Computed values

According to revPBE+D3(BJ), a neutral Se monovacancy (VSe) in a sheet of gallium(II) selenide (GaSe) (simulation box of 36 atoms) has an ionization energy of 5.4 eV.

At the rev-vdW-DF2 level, a free-standing 2D crystal of GeSb<sub>2</sub>SeTe<sub>3</sub> in #160 (1 monolayer) (remark: doubtful) shows an ionization energy of 4.7 eV.

At the GGA-PBEsol level, the (110) surface plane of stishovite (silicon dioxide) (slab thickness = 11.9 Å) shows an ionization energy of 8.0 eV. As measured, SiO2 (amorphous) has an ionisation energy of 9.4 eV.

At the GGA-PBEsol level, the (110) surface plane of HZO (HfZrO<sub>4</sub>) in #88 (slab thickness = 5.4 Å) shows an ionization energy of 5.3 eV.

At the r²SCAN level, the (11-20) surface plane of Al<sub>3</sub>BiAsSb in #156 (slab thickness = 8.6 Å) shows an ionization energy of 5.0 eV.

According to r2SCAN+rVV10, a free-standing 2D crystal of Ge<sub>2</sub>BiSb<sub>3</sub>Te<sub>8</sub> in #8 (2-layer) (remark: doubtful) has an ionization energy of 4.2 eV.

According to HSE03, the (111) surface plane of germanium-I (slab thickness 16.6 Å, H-passivated) has an ionization energy of 4.6 eV.

According to GGA-PBEsol, the (100) surface plane of SnGeSi in #46 (slab thickness 4.1 Å, H-passivated) has an ionization energy of 4.9 eV.

According to LDA, a (11-20) film of InGaNAs (about 7 Å thick (on the ordered crystal's own axes)) has an ionization energy of 4.8 eV.

At the GGA-PBEsol level, the (11-20) surface plane of Al<sub>2</sub>AsSb in #160 (slab thickness = 10.4 Å) shows an ionization energy of 5.0 eV.

At the GGA-PBEsol level, the (010) surface of cotunnite (PbCl2) in Pnma (4.5 Å film) shows an ionization energy of 7.2 eV.

According to PBE+D3(BJ), a sheet of BiSb3Se2Te4 in Pm (2 layers) has an ionization energy of 4.8 eV.

According to LDA, a free-standing 2D crystal of WMoS<sub>2</sub>Te<sub>2</sub> in #8 (1 monolayer) has an ionization energy of 5.2 eV.

At the GGA-PBE level, a film with its surfaces parallel to the (111) planes of calcium fluoride (CaF<sub>2</sub>) (around 13 angstroms thick, outermost fluorine swapped out for chlorine) shows an ionization energy of 8.6 eV.

At the GGA-PBEsol level, the (110) surface plane of 3C-silicon carbide in #216 (slab thickness 9.2 Å, H-passivated) shows an ionization energy of 5.1 eV.

At the GGA-PBEsol level, a (110) film of BN (about 9 Å thick) shows an ionization energy of 6.7 eV.